DFT results

Task: estimate the r2SCAN+rVV10 result for Fe(100) on top of Ba2MgWO6(100).
Answer: shortest nearest-neighbour distance across the interface 1.91 Å and interface dipole -0.486 eV

Q: What does r2SCAN give for a (114)-oriented Y3Cu4Si4 surface (space group Immm, no. 71)?
A: The work function φ is 3.89 eV.

Q: What does r2SCAN+rVV10 give for Ba2ZrO4(001) on top of rhombohedral CuAlO2(01-12)?
A: The work per unit area to separate the interface into two free surfaces is 0.892 J/m2, the shortest nearest-neighbour distance across the interface is 1.90 Å and the interface dipole is -2.93 eV.

Q: What does HSE06 with r2SCAN's spin-orbit shift give for monolayer PtTeS stacked on monolayer BiClTe?
A: The computed band gap of BiClTe is 1.54 eV and the computed band gap of PtTeS is 1.23 eV.

Task: estimate the r2SCAN+rVV10 result for GaSb(100) on top of MgSiAs2(101).
Answer: work per unit area to separate the interface into two free surfaces 1.17 J/m2, shortest nearest-neighbour distance across the interface 2.45 Å and interface dipole 0.0365 eV

Q: What does r2SCAN+rVV10 with HSE06 band edges give for monolayer In2Se3-tet stacked on monolayer PtTeSe?
A: The conduction band offset (In2Se3-tet relative to PtTeSe) is 0.451 eV.

Task: estimate the r2SCAN result for Ca3LaAu2 (space group Pmc2_1, no. 26).
Answer: volume per atom 30.2 Å³/atom

Q: What does r2SCAN+rVV10 with HSE06 band edges give for YH2(110) on top of cubic ZnS(110) (remark: this method failed a lab check: a barrier's change between two metals on one substrate)?
A: The n-type barrier height is 1.01 eV and the p-type barrier height is 2.39 eV.

Q: What does r2SCAN+rVV10 give for GaPO4(0001) on top of Si(111)?
A: The work per unit area to separate the interface into two free surfaces is 2.22 J/m2, the shortest nearest-neighbour distance across the interface is 1.69 Å and the interface dipole is 0.173 eV.

Task: estimate the r2SCAN+rVV10 with HSE06 band edges result for CoSi2(111) on top of MgAl2Se4(0001), coincidence cell 2 (remark: this method failed a lab check: a barrier's change between two metals on one substrate).
Answer: n-type barrier height 1.33 eV and p-type barrier height 0.630 eV

Task: estimate the r2SCAN+rVV10 with HSE06 band edges result for an InGaSb2(100) [zincblende (110)]/AlAs(110) heterostructure.
Answer: valence band offset (InGaSb2 relative to AlAs) 0.672 eV and conduction band offset (InGaSb2 relative to AlAs) -1.19 eV

Q: What does r2SCAN+rVV10 give for Zr(10-11) on top of Ga4GeO8(20-1), coincidence cell 2?
A: The shortest nearest-neighbour distance across the interface is 2.05 Å and the interface dipole is -2.31 eV.

Q: What does HSE06 + spin-orbit coupling give for In0.125Ga0.875As/In0.375Al0.625As0.9375P0.0625 on GaAs(001)?
A: The conduction band offset (In0.375Al0.625As0.9375P0.0625 relative to In0.125Ga0.875As) is 0.360 eV, the valence band offset (In0.125Ga0.875As relative to In0.375Al0.625As0.9375P0.0625) is 0.291 eV, the computed band gap of In0.125Ga0.875As is 1.09 eV and the computed band gap of In0.375Al0.625As0.9375P0.0625 is 1.74 eV.

Task: estimate the r2SCAN+rVV10 result for I-42d AgAlSe2(101) on Pnma Sb2Se3(100).
Answer: work per unit area to separate the interface into two free surfaces 0.271 J/m2, shortest nearest-neighbour distance across the interface 2.74 Å and interface dipole 0.613 eV

Task: estimate the r2SCAN+rVV10 result for rhombohedral Al2O3(01-12) on top of CdP2(010), coincidence cell 2.
Answer: work per unit area to separate the interface into two free surfaces 0.584 J/m2, shortest nearest-neighbour distance across the interface 2.40 Å and interface dipole 0.0233 eV

Q: What does r2SCAN+rVV10 give for P-4m2 Si3Ge(112) [diamond structure (110)] on R-3c LaAlO3(10-14)?
A: The work per unit area to separate the interface into two free surfaces is 2.00 J/m2, the shortest nearest-neighbour distance across the interface is 1.75 Å and the interface dipole is 2.50 eV.

Q: What does r2SCAN+rVV10 give for HfSe3(101) on top of Cu2HgSiTe4(103)?
A: The work per unit area to separate the interface into two free surfaces is 0.333 J/m2, the shortest nearest-neighbour distance across the interface is 2.31 Å and the interface dipole is 0.0810 eV.

Q: What does r2SCAN+rVV10 with HSE06 band edges give for a Sr2Sn(100)/ferroelectric orthorhombic ZrO2(100) heterostructure?
A: The valence band offset (Sr2Sn relative to ZrO2) is 5.12 eV and the conduction band offset (Sr2Sn relative to ZrO2) is 0.147 eV.

Q: What does r2SCAN+rVV10 give for BaHfN2(001) on top of HgCdTe2(001) [zincblende (100)]?
A: The work per unit area to separate the interface into two free surfaces is 0.598 J/m2, the shortest nearest-neighbour distance across the interface is 2.12 Å and the interface dipole is -1.59 eV.

Q: What does r2SCAN+rVV10 with HSE06 band edges give for a CaGa4O7(110)/Si(100) heterostructure?
A: The valence band offset (CaGa4O7 relative to Si) is -3.64 eV and the conduction band offset (CaGa4O7 relative to Si) is -0.274 eV.

Q: What does PBEsol give for Sc5O2 (space group C2/m, no. 12)?
A: The D_calc is 3.70 g/cc, the E_hull (compound itself excluded from the hull) is 42 meV per atom and the density of states at the Fermi energy is 0.69 per eV per atom.

Q: What does r2SCAN+rVV10 give for the Hf-ended SrHfO3(101)–Ag(001) interface (remark: this method failed a lab check: a work of adhesion's change between two substrates)?
A: The reversible work per unit area to separate the interface into two free surfaces is 1.17 J/m2, the min(W_sep, 2γ_metal) is 1.17 J/m2 and the angle of contact is 95.7 deg.

Task: estimate the r2SCAN+rVV10 with HSE06 band edges result for a LaSeF(10-10)/SnF4(001) heterostructure.
Answer: valence band offset (LaSeF relative to SnF4) 5.36 eV and conduction band offset (LaSeF relative to SnF4) 2.27 eV

Q: What does HSE06 + spin-orbit coupling give for InGaAs (In content 37.5%)/InGaAs (In content 31.25%) (substrate: GaAs(001))?
A: The conduction band offset (In0.3125Ga0.6875As relative to In0.375Ga0.625As) is 0.0402 eV, the valence band offset (In0.375Ga0.625As relative to In0.3125Ga0.6875As) is 0.0152 eV, the computed band gap of In0.375Ga0.625As is 0.823 eV and the computed band gap of In0.3125Ga0.6875As is 0.878 eV.

Task: estimate the r2SCAN+rVV10 result for Au(100) on top of Y3GaO6(110) (remark: this method failed a lab check: work of separation).
Answer: work per unit area to separate the interface into two free surfaces 0.905 J/m2

Q: What does r2SCAN+rVV10 with HSE06 band edges give for ZrNBr on GaS (remark: this method failed a lab check: barrier for holes)?
A: The valence band offset (GaS relative to ZrNBr) is 0.191 eV.

Q: What does r2SCAN+rVV10 give for Nb(110) on top of ScPt(110)?
A: The work per unit area to separate the interface into two free surfaces is 3.67 J/m2, the shortest nearest-neighbour distance across the interface is 2.80 Å and the work function of Nb minus that of ScPt is 1.04 eV.

Task: estimate the r2SCAN+rVV10 result for tetragonal GeO2(100) on top of LaOS(201).
Answer: work per unit area to separate the interface into two free surfaces 1.10 J/m2, shortest nearest-neighbour distance across the interface 1.82 Å and interface dipole 2.32 eV

Q: What does r2SCAN+rVV10 give for Fm-3m HfN(100) on I4/mmm Cs2HgO2(001) (remark: this method failed a lab check: work of separation)?
A: The work per unit area to separate the interface into two free surfaces is 2.44 J/m2.

Task: estimate the r2SCAN+rVV10 result for LaFeO3(100) on top of GaAs(110).
Answer: work per unit area to separate the interface into two free surfaces 1.39 J/m2, shortest nearest-neighbour distance across the interface 1.95 Å and interface dipole -1.40 eV

Task: estimate the r2SCAN+rVV10 with HSE06 band edges result for MgI2 on MoSeS.
Answer: conduction band offset (MgI2 relative to MoSeS) 1.83 eV

Task: estimate the HSE06 with r2SCAN's spin-orbit shift result for monolayer MgPSe3 stacked on monolayer ZrNI.
Answer: computed band gap of ZrNI 1.17 eV and computed band gap of MgPSe3 3.04 eV